Formula; Symmetry; Functional; Result
TaBiSr2O6; C2/m; r2SCAN; electron effective mass 0.55 m_e
distrontium iridium tetroxide (Sr2IrO4); I4/mmm; r2SCAN; "permittivity at 633 nm (ε1) 3.6; permittivity at 633 nm (ε2) 0.25"
Ga2Ir2CoMnV2; P-4m2; r2SCAN; "interband ε2 (3 eV) 22; interband ε2 (5 eV) 11"
Pt6La2P; C2/m; r2SCAN; "interband ε2 (3 eV) 13; interband ε2 (5 eV) 9.9"